Calculated properties

1. In2AlSb3 in P3m1: LDA calculated direct band gap 0.215 eV